Simulation summary

α-cristobalite SiO2(101) with 4.9 single silanols per nm², C atom (in C10H24N3O3W; bonded to 3 H and N) of the adsorbed product of the step O-W(NtBu)2(NMe2)* + O3 → O-W(NtBu)2(NMeCH2-OOOH)* (earlier: W(NtBu)2(NMe2)2 binds at O-H and loses NMe2 as HNMe2), coverage 0.61 per nm² by r²SCAN ΔSCF on r²SCAN+rVV10 geometries (remark: not checked against measurements; the product may have lower forms) → core-level C 1s binding-energy shift (relative to C bonded to 3 H and N in gaseous W(NtBu)2(NMe2)2) 0.38 eV, initial-state part of the C 1s shift (relative to C bonded to 3 H and N in gaseous W(NtBu)2(NMe2)2) 1.01 eV, final-state (screening) part of the C 1s shift (relative to C bonded to 3 H and N in gaseous W(NtBu)2(NMe2)2) -0.63 eV